DFT results

At the GGA-PBEsol level, Mn2PCl (P3m1) (spins alternating (11-20) planes) shows a D_calc of 5.067 g/cm3 and a mean nearest-neighbour distance of 2.242 Å.